clean Mo(110), surface Mo atom (bonded to H and 10 Mo, and to C of the adsorbate; 0.1 Å above the adsorbate-free surface's top heavy atom; one of 2 alike) beside the adsorbed product of the step Me* → CH2* + H* (earlier: Me is adsorbed alone), surface concentration Γ = 0.89 nm⁻²
functional: r²SCAN ΔSCF on r²SCAN+rVV10 geometries
remark: the product may have lower forms
binding energy E_b of the molybdenum 3d5/2 level with respect to the Fermi energy after calibration to one experimental line: 227.84 eV
E_B(Mo 3d5/2) − E_B(substrate Mo 3d5/2): -0.05 eV
Mo 3d5/2 XPS shift due to initial-state effects, measured from the substrate's own peak: 0.09 eV
relaxation contribution to the Mo 3d5/2 chemical shift with respect to the substrate peak: -0.14 eV